Computed values

1. interstitial B at the Σ9 (221)[1-10] symmetric tilt grain boundary in fluorite CoSi2, one segregated atom for every 1.27 nm² of boundary: PBEsol (remark: not checked against measurements; it's nearly two separate defects in one place) segregation energy from its most stable form, which pushes one Co off its site into an interstice, in bulk CoSi2 (negative if bound) (most stable site) -0.01 eV